HSE06 on r²SCAN geometries run on am-In2O3, O atom (bonded to 3 In at 2.04 to 2.15 Å), melt-quench model no. 2, without defects (remark: such values missed their lab check; a learned potential made the glass) finished: quadrupole coupling C_Q of ¹⁷O = 5.51 MHz
scalar-relativistic Hartree-Fock run on isolated neutral Co–Sb atom pair, energies in the center-of-mass system, collision at zero impact parameter, lowest state found (remark: not checked against measurements) finished: distance of closest approach (at 3 eV) = 2.030 Å, distance of closest approach (at 10 eV) = 1.707 Å, distance of closest approach (at 30 eV) = 1.413 Å, distance of closest approach (at 100 eV) = 1.118 Å, distance of closest approach (at 300 eV) = 0.866 Å, distance of closest approach (at 1000 eV) = 0.620 Å
DD-RSH-CAM run on 2H-MoS2 (P63/mmc), Ga on Mo's site finished: distance from the Ga atom to its nearest neighbour, S (charge 0) = 2.44 Å, displacement of the Ga atom from the lattice site (charge 0) = 0.04 Å, distance from the Ga atom to its nearest neighbour, S (charge -1) = 2.43 Å, displacement of the Ga atom from the lattice site (charge -1) = 0.04 Å, distance from the Ga atom to its nearest neighbour, S (charge -2) = 2.40 Å, displacement of the Ga atom from the lattice site (charge -2) = 0.04 Å
ωB97X-D3(BJ) run on gas-phase ligand exchange between SiH3N(CH3)2 and AlCl3 to form SiH2ClN(CH3)2 and AlHCl2 finished: reaction entropy at 298 K and 1 bar = 1.3 J/(mol K), zero-point contribution to the reaction enthalpy = -0.7 kJ/mol
HSE06 on r²SCAN geometries run on amorphous In-Ga-Zn oxide (In:Ga:Zn = 4:2:3), Ga atom (bonded to 4 O; 2.82 Å from the defect) at interstitial H (charge -1; as a hydroxyl; nearest metals Zn at 2.4 Å, Zn at 2.4 Å, Ga at 2.5 Å, Zn at 2.6 Å and Ga at 2.8 Å) (remark: such values missed their lab check; a learned potential made the glass; it may ionize in a larger cell; metals trap two of the electrons, and in HSE06 such forms are almost never as stable as charge +1) finished: quadrupole coupling C_Q of ⁷¹Ga = -18.5 MHz
RPBE//rev-vdW-DF2 run on CH3CCH* → CH3CC* + H* on Cu(111) (remark: not checked against measurements) finished: reaction energy (each species adsorbed separately) = 0.37 eV
r²SCAN+rVV10 run on one Mo atom on unsupported monolayer h-BN with one missing N atom (remark: this method missed its lab check) finished: binding energy (at its deepest site, against the free atom, positive if bound) = 3.62 eV, energy relative to the free atom (at the transition state for passing through) = -0.44 eV, energy relative to bulk Mo (at its deepest site) = 2.37 eV, energy relative to bulk Mo (at the transition state for passing through) = 5.55 eV, energy relative to an adatom on the pristine sheet (at its deepest site) = -3.37 eV, energy relative to an adatom on the pristine sheet (at the transition state for passing through) = -0.19 eV
ωB97M-V without VV10//ωB97X-D3(BJ) run on gaseous SiH2I2, name: diiodosilane finished: dipole moment = 0.82 D
DFT (PBEsol) run on rutile TiO2 with 2 Ti replaced by Sc and 1 oxygen vacancy in a supercell of 8 formula units, lowest-energy ordering sampled, (110) thin film, biaxial misfit strain of -2%, Imm2 structure (remark: not checked against measurements; for one orientation of the dopants) finished: lowest zone-center optical phonon (23-atom cell, no LO-TO splitting) = 70 cm-1, highest zone-center optical phonon (23-atom cell, no LO-TO splitting) = 849 cm-1
rev-vdW-DF2//r²SCAN+rVV10 run on Re(0001) at a terrace loading of 3.8 O/nm², etch step *ReO + *O → ReO2(g) (the Re is an adatom, and takes O from the terrace), 1.05 nm² supercell (remark: not checked against measurements; the open-shell product is less sure) finished: reaction energy (to the separated products) = 5.60 eV, desorption energy of the gaseous product = 5.41 eV, desorption energy of the gaseous product (from its lowest adsorbed form found) = 5.89 eV
B2GP-PLYP-D3(BJ)//ωB97X-D3(BJ) run on gas-phase ion-pair formation e⁻ + SiH2(OMe)2 → SiH(OMe)2⁺ + H⁻ + e⁻ (remark: not checked against measurements) finished: thermochemical threshold energy at 0 K = 9.69 eV
HSE06 on r²SCAN geometries run on low-density amorphous structure of InGaZnO4 at 4.75 grams per cubic centimetre, O atom (bonded to 2 Ga and 1 Zn; 3.37 Å from the defect) at an O vacancy holding one H (charge +1; as H on metal; the missing O was bonded to 2 In, 1 Ga and 1 Zn; nearest metals Ga at 2.0 Å, In at 2.0 Å, In at 2.5 Å, Zn at 2.8 Å and Zn at 3.5 Å) (remark: such values missed their lab check; a learned potential made the glass; the sign means little, as η is near 1) finished: quadrupole coupling C_Q of ¹⁷O = 5.09 MHz
transition-state theory with Eckart tunneling on PW6B95-D3(BJ)//ωB97X-D3(BJ) run on gas-phase protolysis Ru(EtCp)2 + N2H4 → Ru(NH2NH)(EtCp) + EtCpH, EtCpH: 1-ethylcyclopentadiene (remark: the same calculation in ωB97M-V missed its lab check on rates; part of the path wasn't followed, so the barrier may be higher) finished: log10 of the rate constant in cm³ molecule⁻¹ s⁻¹ (100 °C, high-pressure limit) = -43.8, log10 of the rate constant in cm³ molecule⁻¹ s⁻¹ (200 °C, high-pressure limit) = -37.7, log10 of the rate constant in cm³ molecule⁻¹ s⁻¹ (300 °C, high-pressure limit) = -33.7, log10 of the rate constant in cm³ molecule⁻¹ s⁻¹ (400 °C, high-pressure limit) = -30.8
transition-state theory on rev-vdW-DF2//r²SCAN+rVV10 run on a-SiO2 slab with 4.1 surface OH per nm², reaction O-H* + RuO4 → O-RuO3(OH)* at a full inhibitor layer of HCOOH (bound by HCOOH + OH* → CHO2* + H2O; 4.1 per nm²), less one molecule per cell,, 1.45 nm² slab cell, gas phase at 10 Pa (remark: not checked against measurements; one patch of a glass that a learned potential made; the product can fall back, so it assumes a further step that takes 1 s; the slab has a lower form; with estimated vibrations) finished: log10 of the net rate per site in s⁻¹, ignoring competing reactions (150 °C) = -24.9, log10 of the net rate per site in s⁻¹, ignoring competing reactions (250 °C) = -22.4, log10 of the net rate per site in s⁻¹, ignoring competing reactions (350 °C) = -20.8
LC-ωPBE-D3(BJ)/SMD//B3LYP-D4 run on the aqueous cleavage of the Si-C bond of Si(CH2SiH3)(OH)2-CH2SiH3 (a cluster model of SiC or SiCO) by water, 3 further explicit waters, in pure water, an alternative to the lowest path found, associative path (remark: this method missed its lab check) finished: Gibbs energy barrier at 25 °C (largest rise from the reactants or any minimum reached first) = 199.7 kJ/mol
hybrid DFT (HSE06) run on chlorine incorporated in place of oxygen in an amorphous oxide of In, Ga and Zn in the atomic ratio 1:3:2, O position, pre-defect bond distances (Å): 1.84 (Ga), 1.98 (Zn), 2.01 (Ga), 2.16 (Zn) (remark: a learned potential made the glass; not checked against measurements; one site in one model; a lower form of another sort isn't counted) finished: reaction energy of filling the O vacancy (negative if favourable) (from ½Cl2, charge 0 when empty and +1 when filled, Fermi level at the conduction band minimum) = -0.59 eV, reaction energy of filling the O vacancy (negative if favourable) (from ½Cl2, charge +2 when empty and +1 when filled, Fermi level at the conduction band minimum) = -0.70 eV